DFT results

## K₂PbZrSe₄ (P2/m, No. 10)
CAM-B3LYP results
theoretical largest Eg near the Fermi energy: 3.826 eV
theoretical occupied-unoccupied gap: 3.826 eV

## LaYIn₆ (P4/mmm, No. 123)
DFT (LDA) results
DOS near EF (about ±0.4 eV): 0.478 states/eV per atom

## B1 TaC, Ge_C, substituted fraction x = 1/27
optB86b-vdW results
DOS near EF (about ±0.4 eV): 0.321 states/eV per atom

## BaZnGa (P-6m2), neutral Zn interstitial, 24-atom cell, from the pure elements
DFT-r2SCAN results
energy of formation: 0.30 eV